[PBEsol+DMFT] SnPdS2 (space group R-3m), using the PdSnSe2 cell parameters: calculated band gap = 0.00 eV
[r2SCAN] Ni5AuSn6 (space group R-3), -2.25% biaxial strain in the (0001) plane, other dimensions held: lowest optical phonon at the zone centre (negative if imaginary) = 69.66 cm⁻¹
[r2SCAN] Pt5Re (space group Cmmm): energy of formation = -0.03 eV/atom
[N12-SX] AuFeF6 (space group R-3), ε_biax = +1.6% in the (10-10) plane: calculated band gap = 2.36 eV
[PET-OMAD-S (machine-learned potential)] Ga2PSb (space group P-4m2): mean lattice thermal conductivity at 300 K = 21.77 W/(m K), lattice thermal conductivity across the c axis at 300 K = 23.53 W/(m K), lattice thermal conductivity along the c axis at 300 K = 18.25 W/(m K), mean lattice thermal conductivity at 300 K with a single isotope of each element = 22.35 W/(m K)
[v2-sregTM] AgK2Cs3Sb2 (space group R-3m): calculated smallest direct gap = 1.562 eV
[LAK] MgCdO2 (space group R3m): volume = 14.4 Å³/atom
[LDA] ordered YIn0.5Ga0.5N2 (space group Amm2): lowest optical phonon at the zone centre (negative if imaginary) = 67.96 cm⁻¹